First-principles data

r2SCAN-D4//ωB97X-D3(BJ) predicts that gaseous OsMe⁻ (triplet, anion of: methylosmium) (remark: a ground state's spin is unsure) has an electronic energy of the quintet relative to the triplet of 0.22 eV.
r2SCAN-D4//ωB97X-D3(BJ) predicts that gaseous Ru(NMe2)2 (name: bis(dimethylamido)ruthenium) has an electronic energy of the quintet relative to the triplet of 0.28 eV.
r2SCAN-D4//ωB97X-D3(BJ) gives gaseous Fe(C6H6) (name: (benzene)iron) an electronic energy of the quintet relative to the triplet of 0.46 eV.
r2SCAN-D4//ωB97X-D3(BJ) predicts that gaseous RuS2 (name: ruthenium disulfide) (remark: a ground state's spin is unsure) has an electronic energy of the quintet relative to the triplet of 0.05 eV.
PBE0-D3(BJ)//ωB97X-D3(BJ) gives gaseous RhFCl⁺ (triplet, cation of: chlorofluororhodium) (remark: a ground state's spin is unsure) an electronic energy of the quintet relative to the triplet of 0.03 eV.
PBE0-D3(BJ)//ωB97X-D3(BJ) predicts that gaseous Co(NMe2) (name: (dimethylamido)cobalt) (remark: a ground state's spin is unsure; an electronic state is unsure) has an electronic energy of the quintet relative to the triplet of 0.09 eV.
r2SCAN-D4//ωB97X-D3(BJ) predicts that gaseous MoCp(NH2) (name: amido(cyclopentadienyl)molybdenum) has an electronic energy of the quintet relative to the triplet of 0.18 eV.
B2GP-PLYP-D3(BJ)//ωB97X-D3(BJ) predicts that gaseous V(OiPr)2⁻ (triplet, anion of: diisopropoxovanadium) (remark: spin-contaminated) has an electronic energy of the quintet relative to the triplet of 0.31 eV.